DFT results

Task: estimate the r²SCAN result for the (001) surface of NaCuTe (P4/nmm).
Answer: valence band maximum below the vacuum level 2.89 eV

Q: What does r²SCAN+U give for TiICl<sub>2</sub> (P-1)?
A: The maximum magnetic moment on an individual atom is 0.84 Bohr magnetons, the magnetisation μ<sub>0M</sub> is 0.00 T and the energy gain of the FM state over the most stable alternative spin configuration is -35 meV per magnetic atom.